Simulation summary

At the r²SCAN level, an In atom (bonded to 5 O; 3.56 Å from the defect) at an O vacancy (charge +2; the missing O was bonded to 1 In, 1 Ga and 2 Zn; nearest metals In at 2.2 Å, Ga at 2.4 Å, Zn at 2.4 Å, Zn at 2.5 Å and In at 3.6 Å) in amorphous InGaZnO4 quenched at 270 K/ps (remark: not checked against measurements; a learned potential made the glass; without the cell's charged background, about 0.2 eV higher per unit of positive charge; with the core hole its sign may differ) shows an initial-state contribution to the In 1s binding energy shift from the average over In atoms in the defect-free film of 0.55 eV and an initial-state contribution to the In 1s binding energy shift, referenced to the same atom with no defect present of 0.22 eV. According to r²SCAN, an In atom (bonded to 5 O; 2.95 Å from the defect) at interstitial H (charge -1; as a hydroxyl; nearest metals Zn at 2.1 Å, Zn at 2.3 Å, Ga at 2.3 Å, In at 2.7 Å and In at 3.0 Å) in amorphous 2:1:1 indium-gallium-zinc oxide (remark: not checked against measurements; a learned potential made the glass; it may ionize in a larger cell; metals trap two of the electrons, and in HSE06 such forms are almost never as stable as charge +1; without the cell's charged background, about 0.2 eV higher per unit of positive charge; with the core hole its sign may differ) has an initial-state contribution to the In 1s binding energy shift from the average over In atoms in the defect-free film of -0.28 eV and an initial-state contribution to the In 1s binding energy shift, referenced to the same atom with no defect present of -0.07 eV. According to r²SCAN, an In atom (bonded to 6 O; to 5 O without the defect; 3.91 Å from the defect) at interstitial H (charge -1; as a hydroxyl; nearest metals In at 2.2 Å, In at 2.4 Å, In at 2.5 Å, In at 3.0 Å and In at 3.4 Å) in In2O3 in the amorphous state (remark: not checked against measurements; a learned potential made the glass; it may ionize in a larger cell; metals trap two of the electrons, and in HSE06 such forms are almost never as stable as charge +1; without the cell's charged background, about 0.2 eV higher per unit of positive charge; with the core hole its sign may differ) has an initial-state contribution to the In 1s binding energy shift from the average over In atoms in the defect-free film of 0.18 eV and an initial-state contribution to the In 1s binding energy shift, referenced to the same atom with no defect present of -0.02 eV.